Task: estimate the PET-MAD-S 1.6 (machine-learned potential) result for BePbSn2As4 (I-4).
Answer: bulk modulus 48 GPa

Q: What does HSE06 hybrid DFT give for PbLa2SrO6 (R-3, rhombohedral)?
A: The bulk modulus is 88 GPa.

Task: estimate the GGA-PBEsol result for Mg2SiSe4 (Fd-3m, cubic).
Answer: bulk modulus 64 GPa

Q: What does MACE-MPA-0 (machine-learned potential) give for Ag5SbO4Se (P4/nmm, tetragonal)?
A: The bulk modulus is 44 GPa.

Q: What does BEEF-vdW give for AlLiAuSc (F-43m, cubic)?
A: The bulk modulus is 87 GPa.

Task: estimate the GGA-PBEsol result for B2 AlPd (Pm-3m, cubic).
Answer: bulk modulus 171 GPa

Task: estimate the r2SCAN meta-GGA result for Cr2InScO8 (P-3m1, trigonal).
Answer: bulk modulus 38 GPa

Q: What does EAM (force field) give for TiPt7 (I4/mmm)?
A: The bulk modulus is 249 GPa.